Crystal  Space group  Case  Functional  Result
orthorhombic In2Se4Sr(0 0 1) surface  Fddd  outermost layer half a layer of Se, subsurface 2 Sr, 2 Se, In, In, 4 Se, In, In, 2 Se, 2 Sr, 2 Se and In and, on the other side, outermost layer half a layer of Se, subsurface In, In, 4 Se, In, In, 2 Se, 2 Sr, 2 Se, In, In, 4 Se, In, In, 2 Se and 2 Sr  r2SCAN+rVV10  mean surface energy 0.61 J/m²; filled surface states above valence top 0.52 eV; mean tensile surface stress averaged over directions 0.2 N/m
tetragonal Cu2O4Sc(2 1 1) surface  I41/a  outermost layer O, subsurface O and ScO and, on the other side, outermost layer Cu, subsurface O  r2SCAN  mean surface energy 1.35 J/m²; mean tensile surface stress averaged over directions 3.0 N/m